At the HSE06 level, ordered Hg₀.₂₅Zn₀.₇₅Te (I4̄2m) shows a calculated band gap of 1.50 eV.